Calculated properties

We ran r²SCAN+rVV10 on an S vacancy near the interface of amorphous HfO₂ on monolayer WS₂ (1.5 Å into the monolayer WS2 from interface 1) (remark: one site in one model; the same calculation in HSE06 missed its lab check) and found that its Fermi level at the 0/-1 charge-state crossover, relative to the monolayer WS₂ VBM is 1.34 eV.